First-principles data

With derived from AMSET without the carriers' screening of phonons (r²SCAN's bands fitted to HSE06's, with spin-orbit coupling), and from the phonons' Boltzmann equation (r²SCAN), we obtain for Ga2SiTe (P-4m2) (temperature: 300) an n-type zT_max at 600 K with κ_lat extrapolated from 300 K of 0.134.
Calculations on Cd3SeS2 (Fdd2) with derived from AMSET without the carriers' screening of phonons (r²SCAN's bands fitted to HSE06's, with spin-orbit coupling), and from the phonons' Boltzmann equation (r²SCAN+rVV10) yield an n-type zT_max at 600 K with κ_lat extrapolated from 300 K of 0.119.
Calculations on LiGe3SbTe5 (R3m) with derived from AMSET without the carriers' screening of phonons (r²SCAN's bands fitted to HSE06's, with spin-orbit coupling), and from the phonons' Boltzmann equation (r²SCAN+rVV10) yield an n-type zT_max at 600 K with κ_lat extrapolated from 300 K of 0.413.
Calculations on SrAl2SiO3N2 (P212121, no. 19) with derived from AMSET without the carriers' screening of phonons (r²SCAN's bands fitted to HSE06's, with spin-orbit coupling), and from the phonons' Boltzmann equation (r²SCAN) yield an n-type zT_max at 600 K with κ_lat extrapolated from 300 K of 0.0499.
Calculations on LiCd2InTe4 (I-42m) with derived from AMSET without the carriers' screening of phonons (r²SCAN's bands fitted to HSE06's, with spin-orbit coupling), and from the phonons' Boltzmann equation (r²SCAN+rVV10) yield an n-type zT_max at 600 K with κ_lat extrapolated from 300 K of 0.139.
With derived from AMSET without the carriers' screening of phonons (r²SCAN's bands fitted to HSE06's, with spin-orbit coupling), and from the phonons' Boltzmann equation (r²SCAN+rVV10), we obtain for Bi2SeS2 (Pnma, no. 62) (temperature: 300) an n-type zT_max at 600 K with κ_lat extrapolated from 300 K of 0.304.
Calculations on NaBiGeTe3 (P3m1, no. 156) with derived from AMSET without the carriers' screening of phonons (r²SCAN's bands fitted to HSE06's, with spin-orbit coupling), and from the phonons' Boltzmann equation (r²SCAN+rVV10) yield an n-type zT_max at 600 K with κ_lat extrapolated from 300 K of 0.618.
With derived from AMSET without the carriers' screening of phonons (r²SCAN's bands fitted to HSE06's, with spin-orbit coupling), and from the phonons' Boltzmann equation (r²SCAN+rVV10), we obtain for HgCd2Te3 (Cmc21, no. 36) an n-type zT_max at 600 K with κ_lat extrapolated from 300 K of 0.452.
Calculations on ordered CdTe0.5Se0.5 (R3m, no. 160) with derived from AMSET without the carriers' screening of phonons (r²SCAN's bands fitted to HSE06's, with spin-orbit coupling), and from the phonons' Boltzmann equation (r²SCAN) yield an n-type zT_max at 600 K with κ_lat extrapolated from 300 K of 0.122.
Calculations on AlSe (P63/mmc, no. 194) with derived from AMSET without the carriers' screening of phonons (r²SCAN's bands fitted to HSE06's, with spin-orbit coupling), and from the phonons' Boltzmann equation (r²SCAN+rVV10) yield an n-type zT_max at 600 K with κ_lat extrapolated from 300 K of 0.113.
Calculations on ordered Mg0.2Zn0.8Te (I-4, no. 82) (temperature: 600, bands: hse06, carriers: electrons, doping: 19) with derived from AMSET without the carriers' screening of phonons (r²SCAN's bands fitted to HSE06's, with spin-orbit coupling), and from the phonons' Boltzmann equation (r²SCAN+rVV10) yield an n-type zT_max at 600 K with κ_lat extrapolated from 300 K of 0.0476.
With derived from AMSET without the carriers' screening of phonons (r²SCAN's bands fitted to HSE06's, with spin-orbit coupling), and from the phonons' Boltzmann equation (r²SCAN+rVV10), we obtain for AgMg2AlSe4 (I-42m) an n-type zT_max at 600 K with κ_lat extrapolated from 300 K of 0.181.
Calculations on CdSe (P3221, no. 154) with derived from AMSET without the carriers' screening of phonons (r²SCAN's bands fitted to HSE06's, with spin-orbit coupling), and from the phonons' Boltzmann equation (r²SCAN+rVV10) yield an n-type zT_max at 600 K with κ_lat extrapolated from 300 K of 0.253.
Calculations on stannite CuZn2InSe4 with derived from AMSET without the carriers' screening of phonons (r²SCAN's bands fitted to HSE06's, with spin-orbit coupling), and from the phonons' Boltzmann equation (r²SCAN) yield an n-type zT_max at 600 K with κ_lat extrapolated from 300 K of 0.086.
Calculations on MgP2 (I4122, no. 98) with derived from AMSET without the carriers' screening of phonons (r²SCAN's bands fitted to HSE06's, with spin-orbit coupling), and from the phonons' Boltzmann equation (r²SCAN) yield an n-type zT_max at 600 K with κ_lat extrapolated from 300 K of 0.131.
Calculations on Cu2BeSiS4 (I-42m, no. 121) with derived from AMSET without the carriers' screening of phonons (r²SCAN's bands fitted to HSE06's, with spin-orbit coupling), and from the phonons' Boltzmann equation (r²SCAN) yield an n-type zT_max at 600 K with κ_lat extrapolated from 300 K of 0.264.
With derived from AMSET without the carriers' screening of phonons (r²SCAN's bands fitted to HSE06's, with spin-orbit coupling), and from the phonons' Boltzmann equation (r²SCAN+rVV10), we obtain for BiCuTe2 (Pnma, no. 62) an n-type zT_max at 600 K with κ_lat extrapolated from 300 K of 1.48.
Calculations on Cu2Al2TeSe3 (C2) with derived from AMSET without the carriers' screening of phonons (r²SCAN's bands fitted to HSE06's, with spin-orbit coupling), and from the phonons' Boltzmann equation (r²SCAN) yield an n-type zT_max at 600 K with κ_lat extrapolated from 300 K of 0.147.
With derived from AMSET without the carriers' screening of phonons (r²SCAN's bands fitted to HSE06's, with spin-orbit coupling), and from the phonons' Boltzmann equation (r²SCAN), we obtain for Ba4In2Te2Se5 (P4/mbm, no. 127) an n-type zT_max at 600 K with κ_lat extrapolated from 300 K of 0.276.
With derived from AMSET without the carriers' screening of phonons (r²SCAN's bands fitted to HSE06's, with spin-orbit coupling), and from the phonons' Boltzmann equation (r²SCAN+rVV10), we obtain for BaLaCuTe3 (Pnma, no. 62) an n-type zT_max at 600 K with κ_lat extrapolated from 300 K of 0.294.
With derived from AMSET without the carriers' screening of phonons (r²SCAN's bands fitted to HSE06's, with spin-orbit coupling), and from the phonons' Boltzmann equation (r²SCAN), we obtain for CaPdP2O7 (Imma) an n-type zT_max at 600 K with κ_lat extrapolated from 300 K of 0.0109.
Calculations on Mg2CdS3 (Cmc21, no. 36) (temperature: 300) with derived from AMSET without the carriers' screening of phonons (r²SCAN's bands fitted to HSE06's, with spin-orbit coupling), and from the phonons' Boltzmann equation (r²SCAN+rVV10) yield an n-type zT_max at 600 K with κ_lat extrapolated from 300 K of 0.0418.
With derived from AMSET without the carriers' screening of phonons (r²SCAN's bands fitted to HSE06's, with spin-orbit coupling), and from the phonons' Boltzmann equation (r²SCAN), we obtain for Cu2ZnGeTe2S2 (Pmn21, no. 31) an n-type zT_max at 600 K with κ_lat extrapolated from 300 K of 0.384.
Calculations on KInTe2 (I4/mcm) with derived from AMSET without the carriers' screening of phonons (r²SCAN's bands fitted to HSE06's, with spin-orbit coupling), and from the phonons' Boltzmann equation (r²SCAN+rVV10) yield an n-type zT_max at 600 K with κ_lat extrapolated from 300 K of 0.35.
Calculations on HfSnO4 (P2/c) (temperature: 300) with derived from AMSET without the carriers' screening of phonons (r²SCAN's bands fitted to HSE06's, with spin-orbit coupling), and from the phonons' Boltzmann equation (r²SCAN) yield an n-type zT_max at 600 K with κ_lat extrapolated from 300 K of 0.0141.
With derived from AMSET without the carriers' screening of phonons (r²SCAN's bands fitted to HSE06's, with spin-orbit coupling), and from the phonons' Boltzmann equation (r²SCAN), we obtain for NbCoSn (F-43m) an n-type zT_max at 600 K with κ_lat extrapolated from 300 K of 0.237.
With derived from AMSET without the carriers' screening of phonons (r²SCAN's bands fitted to HSE06's, with spin-orbit coupling), and from the phonons' Boltzmann equation (r²SCAN+rVV10), we obtain for arsenopyrite-type RuSbTe an n-type zT_max at 600 K with κ_lat extrapolated from 300 K of 0.239.
Calculations on ordered Mg0.5Hg0.5Te (R3m, no. 160) with derived from AMSET without the carriers' screening of phonons (r²SCAN's bands fitted to HSE06's, with spin-orbit coupling), and from the phonons' Boltzmann equation (r²SCAN) yield an n-type zT_max at 600 K with κ_lat extrapolated from 300 K of 0.2424.
With derived from AMSET without the carriers' screening of phonons (r²SCAN's bands fitted to HSE06's, with spin-orbit coupling), and from the phonons' Boltzmann equation (r²SCAN+rVV10), we obtain for ordered Mg0.25Hg0.25Zn0.5Se (I-42m, no. 121) an n-type zT_max at 600 K with κ_lat extrapolated from 300 K of 0.163.
With derived from AMSET without the carriers' screening of phonons (r²SCAN's bands fitted to HSE06's, with spin-orbit coupling), and from the phonons' Boltzmann equation (r²SCAN+rVV10), we obtain for wurtzite-stannite Cu2MgSiS4 an n-type zT_max at 600 K with κ_lat extrapolated from 300 K of 0.17.
With derived from AMSET without the carriers' screening of phonons (r²SCAN's bands fitted to HSE06's, with spin-orbit coupling), and from the phonons' Boltzmann equation (r²SCAN+rVV10), we obtain for Mg2CdTeSe2 (Cmc21, no. 36) an n-type zT_max at 600 K with κ_lat extrapolated from 300 K of 0.094.
Calculations on Cu2MgSiSe2S2 (Pmn21, no. 31) (temperature: 600, bands: hse06, carriers: electrons, doping: 19) with derived from AMSET without the carriers' screening of phonons (r²SCAN's bands fitted to HSE06's, with spin-orbit coupling), and from the phonons' Boltzmann equation (r²SCAN) yield an n-type zT_max at 600 K with κ_lat extrapolated from 300 K of 0.152.